Computed values

HSE06 gives TiNb2N [P4/nmm, #129] a bulk modulus B of 204 GPa.
DD-PBE0 predicts that InAlPAs [R3m, #160] has a calculated minimum direct band gap of 1.751 eV.
PBEsol predicts that LaLuSi2O7 [C2, #5] has a formation energy of -3.25 eV atom⁻¹.
HSE06+D3 predicts that C2HgN2S2 [C2/m, #12] has a calculated VBM–CBM gap of 3.50 eV.
optB86b-vdW predicts that GaAl4Sb5 [I-4m2] has an average volume per atom of 29.7 Å³ per atom.
PBEsol gives BaAg2SiTe3Se [Cm] an average volume per atom of 29.3 Å³ per atom.
BLYP predicts that Mo3W [Pm-3n, #223] has an average volume per atom of 16.8 Å³ per atom.
PET-MAD-S 1.6 (machine-learned potential) gives Al3In2As5 [Imm2, #44] (remark: without LO-TO splitting) a top zone-centre optical mode of 352 cm⁻¹.